Calculated properties

crystal, space group, system, theory, remark, result, measured
Ag1 La1, Pm-3m, using the ScAg cell parameters, PET-OMat-S (machine-learned potential), -, C11 131.1 GPa; C12 158.1 GPa; C44 60.20 GPa, -
LaLuO3, Pnma, -, DFT (r2SCAN), -, calculated E_gap 5.2 eV, optical gap = 5.6 eV (perovskite)
N2 Sr1 Zr1, R-3m, -, DFT-PBE, -, volume per atom 15 Å3/atom, -
ordered InP0.25Sb0.75, Pmm2, -, DFT (LDA), without LO-TO splitting, maximum zone-center phonon frequency (no LO-TO splitting) 300 cm-1, -